Compound, Space group, Case, Functional, Remark, ¹¹B isotropic HFCC [MHz], b(¹¹B) (A∥ = a + 2b) [MHz]
h-BN, P6₃/mmc, "complex of a Be substitutional on B and a Be substitutional on B, at the measured lattice, charge -1, spin 1/2, about C2 symmetry, nucleus: B with 3 N at 1.41 to 1.47 Å, 3.86 Å from the atom with the most spin, mean of 2 alike", r2SCAN on HSE06 geometries, in a test radical the isotropic part was over 25% off the all-electron value, 2.52, 1.24